Simulation summary

tetragonal BaTe3 [No. 113] by mTASK → calculated minimum vertical band gap 1.178 eV
Ni2PtAu9 [C2/m] by r2SCAN (remark: doubtful) → electron spin polarization in an energy window around EF -43.25 %, Voigt–Reuss–Hill shear modulus 26.63 GPa, E_Hill 75.56 GPa, largest local spin magnetic moment μ_spin 0.980 μB, Voigt-Reuss-Hill Poisson ratio ν_VRH 0.419, polycrystalline longitudinal sound velocity 3.294 km/s
GaAlIn2SbAs3 [Pmm2] by r2SCAN+D3(BJ) → me* 0.05 mₑ
cubic BaWF6 [No. 225] by PBEsol (remark: without LO-TO splitting) → ω_max(Γ) 626 cm⁻¹